[PBE] C15 Mg₂Nd: bulk modulus = 39 GPa
[r2SCAN] Er2Al3Si2 [C2/m]: bulk modulus = 97 GPa
[r2SCAN] lithium rhenate(VII) [F4̄3m, cubic]: bulk modulus = 23 GPa
[r2SCAN] strontium indium silicide SrInSi [P6₃/mmc, hexagonal]: bulk modulus = 46 GPa
[r2SCAN] iron(II) metasilicate perovskite: bulk modulus = 272 GPa [experiment: FeSiO3 (ferrosilite): bulk modulus 101 GPa (298 K, adiabatic, polycrystalline average)]
[PBE] NiCN2 [P63/mmc]: bulk modulus = 120 GPa
[r²SCAN+rVV10] rhombohedral AgBiSe2 [R-3m]: bulk modulus = 66 GPa
[r2SCAN] Hf₂Zr₂In intermetallic [I4/mmm, tetragonal]: bulk modulus = 97 GPa
[PBE] titanium aluminum silicide Ti₂Al₅Si [P4̄m2, tetragonal]: bulk modulus = 112 GPa
[r²SCAN+U] BiNiO(BO3) [Pnma]: bulk modulus = 130 GPa
[r2SCAN] barium europium silicide BaEuSi₄ [I4̄m2, tetragonal]: bulk modulus = 57 GPa
[r2SCAN] La₂Rh₇ intermetallic [R3̄m, rhombohedral]: bulk modulus = 165 GPa